First-principles data

Zr2HfNbO8 (space group I-42m) / PBE / theoretical density 7.090 g/cm3 / avg. NN distance r<sub>NN</sub> 2.042 Å / a-axis length 5.103 Å / c-axis lattice parameter 10.47 Å / average distance from Nb to its 4 nearest neighbors 1.978 Å / average distance from Hf to its 4 nearest neighbors 2.134 Å
Al<sub>2</sub>In<sub>2</sub>AsP<sub>2</sub>Sb (space group Pm) / PBEsol / theoretical density 4.408 g/cm3 / avg. NN distance r<sub>NN</sub> 2.479 Å / a-axis length 7.204 Å / b lattice parameter 4.169 Å / c-axis lattice parameter 7.218 Å / lattice angle β of the conventional cell 109.6 deg
GaAl<sub>3</sub>Sr<sub>4</sub>Si<sub>4</sub>H<sub>4</sub> (space group P3m1) / r2SCAN / theoretical density 3.367 g/cm3 / avg. NN distance r<sub>NN</sub> 2.106 Å / a-axis length 8.410 Å / c-axis lattice parameter 4.972 Å / mean shortest distance from Al to any other atom 1.735 Å / mean shortest distance from Ga to any other atom 1.741 Å
W2HfTiO8 (space group Pmmm) / r2SCAN / theoretical density 8.772 g/cm3 / avg. NN distance r<sub>NN</sub> 1.989 Å / a-axis length 2.950 Å / b lattice parameter 6.794 Å / c-axis lattice parameter 6.819 Å / average distance from Ti to its 6 nearest neighbors 1.982 Å
SnNbSe<sub>3</sub>S (space group Pm) / PBE+D3(BJ) / theoretical density 5.649 g/cm3 / avg. NN distance r<sub>NN</sub> 2.569 Å / a-axis length 5.831 Å / b lattice parameter 3.609 Å / c-axis lattice parameter 6.714 Å / lattice angle β of the conventional cell 90.81 deg
SnGe2Si5C4 (space group Pm) / r2SCAN / theoretical density 4.434 g/cm3 / avg. NN distance r<sub>NN</sub> 1.952 Å / a-axis length 5.007 Å / b lattice parameter 2.974 Å / c-axis lattice parameter 11.38 Å / lattice angle β of the conventional cell 92.01 deg
PbGe<sub>4</sub>C<sub>5</sub> (space group R3m) / PBEsol / theoretical density 7.098 g/cm3 / avg. NN distance r<sub>NN</sub> 1.989 Å / a-axis length 3.321 Å / c-axis lattice parameter 41.00 Å / average distance from Ge to its 4 nearest neighbors 2.006 Å
W<sub>2</sub>Nb<sub>2</sub>S<sub>5</sub>Te<sub>3</sub> (space group Cm) / PBE+D3(BJ) / theoretical density 7.426 g/cm3 / avg. NN distance r<sub>NN</sub> 2.504 Å / a-axis length 26.39 Å / b lattice parameter 3.259 Å / c-axis lattice parameter 5.776 Å / lattice angle β of the conventional cell 99.14 deg
GeSiO<sub>4</sub> (space group C222<sub>1</sub>) / PBE / theoretical density 2.996 g/cm3 / a-axis length 7.164 Å / b lattice parameter 7.169 Å / c-axis lattice parameter 7.110 Å
NaK<sub>3</sub>Te<sub>2</sub>O<sub>8</sub> (space group P-3m1) / r2SCAN / theoretical density 3.580 g/cm3 / avg. NN distance r<sub>NN</sub> 2.034 Å / a-axis length 6.040 Å / c-axis lattice parameter 7.685 Å / average distance from Te to its 4 nearest neighbors 1.819 Å
SnZrSr<sub>2</sub>O<sub>6</sub> (space group Fm-3m) / PBEsol / theoretical density 5.811 g/cm3 / avg. NN distance r<sub>NN</sub> 2.212 Å / a-axis length 8.193 Å / average distance from Sr to its 12 nearest neighbors 2.897 Å
Al<sub>6</sub>PtNi<sub>3</sub>Ru<sub>2</sub> (space group Cm) / r2SCAN / theoretical density 8.008 g/cm3 / avg. NN distance r<sub>NN</sub> 2.512 Å / a-axis length 8.154 Å / b lattice parameter 6.114 Å / c-axis lattice parameter 6.449 Å / lattice angle β of the conventional cell 108.5 deg